Calculated properties

| Crystal | Symmetry | System | Theory | Remark | Ionization energy [eV] |
|---|---|---|---|---|---|
| InGaS2 | P-3m1 | isolated sheet, 1L | HSE06@PBE | doubtful | 6.66 |